DFT results

crystal & symmetry & case & functional & remark & result \\
\hline
(10-10) La3 Pt1 Rh2 Sn3 surface & P-62m, hexagonal & 19.4-Å-thick slab & DFT (PBEsol) & - & surface energy 1.2 J/m² \\
Al5 Ca2 Sn1 Sr3 & P-6m2, hexagonal & neutral Sr vacancy (5-fold site), 33 atoms per supercell & hybrid DFT (HSE06) & - & density of states within about 0.4 eV of the Fermi level 0.360 states/eV per atom \\
Cd2 H2 O6 S1 & C2/c, monoclinic & Zn-on-Cd substitution, 1 out of 8 & DFT (r2SCAN) & - & lattice constant a 11.57 Å; lattice constant b 7.643 Å; lattice constant c 6.434 Å; mean distance from the doped site to its 8 nearest neighbours 2.245 Å; change in volume per atom -2.231 % \\
Mg2ZnNiF8 & P-1 & - & SevenNet-0 (machine-learned potential) & - & volume 12 Å³ per atom \\
Au1 Cs1 Se2 Zn1 & Cmme, orthorhombic & - & SevenNet-0 (machine-learned potential) & - & shear modulus (Hill average) 5.20 GPa; Young's modulus (Hill average) 14.11 GPa; Poisson's ratio (Hill average) 0.357 \\
Co1 Cu2 Ni1 & R-3m, rhombohedral & - & DFT (r2SCAN) & - & magnetic moment 0.5 μB per atom \\
(100) As1 Bi1 Ca2 Cd1 surface & Cmc21, orthorhombic & 6.7-Å-thick slab & DFT (LDA) & doubtful: it includes the strain energy of another functional's geometry & surface energy 0.8 J/m² \\
(110) Au2 Mg1 Y1 surface & P4/mmm, tetragonal & 4.8-Å-thick slab & DFT (PBEsol) & doubtful & density of states within about 0.2 eV of the Fermi level 0.825 states/eV per atom \\